First-principles data

W_Hf near the amorphous HfO2/WS2 monolayer heterointerface, 2.3 Å into the amorphous HfO2 from interface 1, at a site bonded to 6 O
functional: HISS
remark: one site in one model; shallow levels aren't counted
stable charge state across the band gap of monolayer WS2: 2 e